DD-PBE0 on HSE06 geometries run on 4H-SiC in P63mc, P on Si's site next to vanadium (V, which isn't a vacancy) on Si's site, 4H polytype, charge 0, spin 1, on the quasi-cubic site of Si and the quasi-cubic site of Si, about C1 symmetry, nucleus: Si with 4 C at 1.83 to 1.93 Å, 3.08 Å from the atom with the most spin finished: net spin on the atom (in its Voronoi cell) = 0.010 electrons
DFT-HSE06 run on baddeleyite-type HfO2, strontium-carbon pair (SrHf–CO), charge -1, spin 1/2, on the O site with 3 Hf at a mean 2.08 Å, about C1 symmetry, nucleus: Hf with 6 O at 2.02 to 2.29 Å and 1 C at 2.25 Å, 2.25 Å from the atom with the most spin finished: net spin on the atom (in its Voronoi cell) = 0.011 electrons, net s spin on the atom (in its PAW sphere) = -0.001 electrons, net d spin on the atom (in its PAW sphere) = 0.006 electrons